compound, symmetry, case, method, remark, result
Cu3Au-type NbIr3, -, r²SCAN geometry, r2SCAN+SOC + Boltzmann transport with a constant mean free path, the same calculation in r2SCAN missed its lab check, ordinary weak-field Hall coefficient at 295 K (negative if electron-like) 0.686 ×10⁻¹⁰ m³/C
Ta3B4, Immm, "crystal structure from r²SCAN, cell edges a, b, c in order of increasing length", PBEsol + Boltzmann transport with a constant relaxation time, the same calculation in r2SCAN missed its lab check on Hall coefficients for a constant mean free path; a component's sign depends on the scattering that is assumed, ordinary weak-field Hall coefficient at 295 K (negative if electron-like) (field along a) -3.15 ×10⁻¹⁰ m³/C; ordinary weak-field Hall coefficient at 295 K (negative if electron-like) (field along b) -0.365 ×10⁻¹⁰ m³/C; ordinary weak-field Hall coefficient at 295 K (negative if electron-like) (field along c) -1.44 ×10⁻¹⁰ m³/C; ordinary weak-field Hall coefficient at 295 K (negative if electron-like) (averaged over directions) -1.65 ×10⁻¹⁰ m³/C
A15 Mo3Ga, Pm-3n, r2SCAN structure, PBEsol + Boltzmann transport with a constant mean free path, the same calculation in r2SCAN missed its lab check, ordinary weak-field Hall coefficient at 295 K (negative if electron-like) -2.12 ×10⁻¹⁰ m³/C
full-Heusler Ni2HfSn, -, r²SCAN geometry, HSE06 + Boltzmann transport with a constant relaxation time, the same calculation in r2SCAN missed its lab check on Hall coefficients for a constant mean free path, ordinary weak-field Hall coefficient at 295 K (negative if electron-like) 2.56 ×10⁻¹⁰ m³/C
NiSi2P3, Imm2, "structure optimized with r2SCAN, axes chosen so that b > c > a", HSE06 + Boltzmann transport with a constant relaxation time, the same calculation in r2SCAN missed its lab check on Hall coefficients for a constant mean free path; so anisotropic that a polycrystal's value can lie far from the mean, ordinary weak-field Hall coefficient at 295 K (negative if electron-like) (field along a) 73.4 ×10⁻¹⁰ m³/C; ordinary weak-field Hall coefficient at 295 K (negative if electron-like) (field along b) 1.98 ×10⁻¹⁰ m³/C; ordinary weak-field Hall coefficient at 295 K (negative if electron-like) (field along c) 3.70 ×10⁻¹⁰ m³/C; ordinary weak-field Hall coefficient at 295 K (negative if electron-like) (averaged over directions) 26.3 ×10⁻¹⁰ m³/C
ScRhSi, Pnma, "geometry optimized at the r²SCAN level, axis convention b < a < c", r2SCAN + Boltzmann transport with a constant mean free path, "this method missed its lab check; the mean Hall coefficient's sign depends on the scattering that is assumed; the bands' parts of the mean Hall coefficient nearly cancel, so unequal scattering could change even its sign", ordinary weak-field Hall coefficient at 295 K (negative if electron-like) (field along a) 2.46 ×10⁻¹⁰ m³/C; ordinary weak-field Hall coefficient at 295 K (negative if electron-like) (field along b) 1.64 ×10⁻¹⁰ m³/C; ordinary weak-field Hall coefficient at 295 K (negative if electron-like) (field along c) -6.12 ×10⁻¹⁰ m³/C; ordinary weak-field Hall coefficient at 295 K (negative if electron-like) (averaged over directions) -0.672 ×10⁻¹⁰ m³/C
pararammelsbergite (NiAs2), -, "crystal structure from r²SCAN, cell edges a, b, c in order of increasing length", r2SCAN+SOC + Boltzmann transport with a constant mean free path, the same calculation in r2SCAN missed its lab check; a component's sign depends on the scattering that is assumed, ordinary weak-field Hall coefficient at 295 K (negative if electron-like) (field along a) -9.65 ×10⁻¹⁰ m³/C; ordinary weak-field Hall coefficient at 295 K (negative if electron-like) (field along b) 6.55 ×10⁻¹⁰ m³/C; ordinary weak-field Hall coefficient at 295 K (negative if electron-like) (field along c) -8.51 ×10⁻¹⁰ m³/C; ordinary weak-field Hall coefficient at 295 K (negative if electron-like) (averaged over directions) -3.87 ×10⁻¹⁰ m³/C
LaPdHg, P-62m, r²SCAN geometry, r2SCAN + Boltzmann transport with a constant mean free path, "this method missed its lab check; the bands' parts of the mean Hall coefficient nearly cancel, so unequal scattering could change even its sign", ordinary weak-field Hall coefficient at 295 K (negative if electron-like) (field along a) -0.574 ×10⁻¹⁰ m³/C; ordinary weak-field Hall coefficient at 295 K (negative if electron-like) (field along c) -0.980 ×10⁻¹⁰ m³/C; ordinary weak-field Hall coefficient at 295 K (negative if electron-like) (averaged over directions) -0.709 ×10⁻¹⁰ m³/C
LaPd3S4, Pm-3n, r²SCAN geometry, LAK + Boltzmann transport with a constant relaxation time, the same calculation in r2SCAN missed its lab check on Hall coefficients for a constant mean free path; the mean Hall coefficient's sign depends on the scattering that is assumed, ordinary weak-field Hall coefficient at 295 K (negative if electron-like) -6.67 ×10⁻¹⁰ m³/C
LaAuCd, P-62m, r2SCAN structure, HSE06 + Boltzmann transport with a constant relaxation time, the same calculation in r2SCAN missed its lab check on Hall coefficients for a constant mean free path; a component's sign depends on the scattering that is assumed, ordinary weak-field Hall coefficient at 295 K (negative if electron-like) (field along a) 1.86 ×10⁻¹⁰ m³/C; ordinary weak-field Hall coefficient at 295 K (negative if electron-like) (field along c) 8.67 ×10⁻¹⁰ m³/C; ordinary weak-field Hall coefficient at 295 K (negative if electron-like) (averaged over directions) 4.13 ×10⁻¹⁰ m³/C
orthorhombic RhSi, -, "geometry optimized at the r²SCAN level, axis convention b < a < c", PBEsol + Boltzmann transport with a constant mean free path, the same calculation in r2SCAN missed its lab check; the mean Hall coefficient's sign depends on the scattering that is assumed; so anisotropic that a polycrystal's value can lie far from the mean, ordinary weak-field Hall coefficient at 295 K (negative if electron-like) (field along a) 1.80 ×10⁻¹⁰ m³/C; ordinary weak-field Hall coefficient at 295 K (negative if electron-like) (field along b) -1.54 ×10⁻¹⁰ m³/C; ordinary weak-field Hall coefficient at 295 K (negative if electron-like) (field along c) -3.39 ×10⁻¹⁰ m³/C; ordinary weak-field Hall coefficient at 295 K (negative if electron-like) (averaged over directions) -1.04 ×10⁻¹⁰ m³/C
K2Cu5Te5, Cmcm, "crystal structure from r²SCAN, cell edges a, b, c in order of increasing length", PBEsol + Boltzmann transport with a constant mean free path, "the same calculation in r2SCAN missed its lab check; without dispersion, so weakly bound layers or chains may lie too far apart; a component's sign depends on the scattering that is assumed; may not be converged; so anisotropic that a polycrystal's value can lie far from the mean; numerically unsure, as it hardly conducts in one direction", ordinary weak-field Hall coefficient at 295 K (negative if electron-like) (field along a) -304 ×10⁻¹⁰ m³/C; ordinary weak-field Hall coefficient at 295 K (negative if electron-like) (field along b) 15.9 ×10⁻¹⁰ m³/C; ordinary weak-field Hall coefficient at 295 K (negative if electron-like) (field along c) -2.63 ×10⁻¹⁰ m³/C; ordinary weak-field Hall coefficient at 295 K (negative if electron-like) (averaged over directions) -96.9 ×10⁻¹⁰ m³/C